Simulation summary

When a-In-Ga-Zn-O (In:Ga:Zn = 1:2:1) containing an H_i defect is calculated with DD-PBE0 (remark: a learned potential made the glass; not checked against measurements; in r2SCAN it would probably ionise first at some sites), the standard deviation over sites of the lowest single-hop barrier (charge -1, H moves among the metals) is 0.45 eV.
When the dissociation of GaHFCl⁻ into GaFCl⁻ and H in the gas phase is calculated with ωB97M-V//ωB97X-D3(BJ) (remark: not checked against measurements), the dissociation energy at 0 K is 1.41 eV.
When the reaction CH3* → CH3(g) (desorption of a radical) at a surface In atom on otherwise clean InP(001)-2×4 with mixed dimers (a neighbouring P bears nothing, 2.77 nm² cell) is calculated with HSE06-D3(BJ)//r²SCAN+rVV10 (remark: not checked against measurements), the desorption energy is 1.13 eV.
We ran r²SCAN+rVV10 on the reaction Si-H* + AlMe2Cl → Si-AlMeCl* + CH4 (ligand exchange on a hydrogen-ended surface) on H-terminated Si(100)-(2×1) with one H per dimer atom (lateral cell size 1.18 nm²) and found that its length of the new Al-Si bond in the product is 2.42 Å.
When one Cr atom on a free-standing InSe monolayer missing one Se atom from its upper face (adatom arriving from the upper side, at its relaxed position, 63-atom periodic layer) is calculated with HSE06+rVV10 on r²SCAN+rVV10 geometries, the highest filled level relative to the vacuum (on the atom's side) is -5.26 eV and the lowest empty level relative to the vacuum (on the atom's side) is -3.94 eV.
When an F atom (in F5Mo; bonded to Mo, and to Ru of the surface) of reacted MoF6 (split into F5Mo (on Al and Ru) and F (on Al and Ru)) on bare RuAl(110) (coverage 1.00 per nm²) is calculated with r²SCAN ΔSCF on r²SCAN+rVV10 geometries (remark: its lab check passed, but had no case like this; other products may be lower), the core-level F 1s binding energy (from the Fermi level, calibrated to one measured line) is 684.31 eV.
We ran optB88-vdW//rev-vdW-DF2 on decomposition of adsorbed CCCC to adsorbed CCC and adsorbed atomic carbon on Al-terminated Al3Ta(110) (remark: the same calculation in rev-vdW-DF2 missed its lab check) and found that its activation barrier from the adsorbed reactant is 1.51 eV.
We ran harmonic transition-state theory on r²SCAN+rVV10//rev-vdW-DF2 on MoO2I2(a) → MoO2I(a) + I(a) on the Mo(110) surface with a preadsorbed boron density of 23.2 atoms/nm² (lateral cell area: 1.12 nm²) (remark: the same calculation in rev-vdW-DF2 missed its lab check on clean surfaces' barriers; the path may rise further; only an estimate, as no saddle converged; may be too fast, as any rise to the separated fragments isn't counted) and found that its log10 of the forward rate constant in s⁻¹ (200 °C) is 9.9, its log10 of the forward rate constant in s⁻¹ (300 °C) is 10.3, its log10 of the forward rate constant in s⁻¹ (400 °C) is 10.6 and its log10 of the reaction probability per collision from the gas (300 °C) is 0.0.